First-principles data

Formula	Space group	Case	Theory	Average voltage vs. Li down to 0.05 V [V]	Capacity for lithium uptake on discharge to 0.05 V [mAh/g]	ΔV/V (Li half-cell, discharged to 0.05 V) [%]
W23Sn3Bi3	P4mm	metal: Li, role: anode	r²SCAN+rVV10	0.62	112	60